Computed values

- TaNbVGe2 [Pmc21]: r2SCAN meta-GGA volume 15.8 Å^3/atom
- Zr4VMo5Ir2 [Amm2, orthorhombic]: r2SCAN meta-GGA volume 17.6 Å^3/atom
- Bi3AsSe3O4 [Amm2, orthorhombic]: SevenNet-l3i5 (machine-learned potential) volume 19.6 Å^3/atom
- Nb2GaN [P63/mmc, hexagonal]: DFT (PBEsol) volume 13.9 Å^3/atom
- Cs2AgCuBr3Cl3 [Fmm2]: r2SCAN meta-GGA volume 29.8 Å^3/atom
- Pd3PtSn8 [Pm-3m, cubic]: PET-MAD-S 1.6 (machine-learned potential) volume 22.9 Å^3/atom
- BiSbP2Te6 [Cm]: r²SCAN+D3(BJ) volume 30.9 Å^3/atom
- Hg2GeTe4 [Fmm2, orthorhombic]: r2SCAN meta-GGA volume 35.2 Å^3/atom
- Li2MgTiO4 [I-4m2]: r²SCAN+D3(BJ)-ATM volume 8.8 Å^3/atom
- HfAg [P4/nmm, tetragonal]: GAM volume 20.3 Å^3/atom
- HfZrIr3W [R3m, rhombohedral]: MACE-MPA-0 (machine-learned potential) volume 17.2 Å^3/atom
- Hf2Te [C2/m, monoclinic]: PET-OMAD-S (machine-learned potential) volume 23.3 Å^3/atom
- BaMg3 [P63/mmc, hexagonal]: SevenNet-0 (machine-learned potential) volume 32.7 Å^3/atom
- CdGaNO [Pca21, orthorhombic]: HSE06 hybrid DFT volume 13.4 Å^3/atom
- Hf4Ag3AuCu16 [P-43m]: r2SCAN meta-GGA volume 13.7 Å^3/atom
- TaIrO4 [C2/m, monoclinic]: r²SCAN+D3(BJ)-ATM volume 13.2 Å^3/atom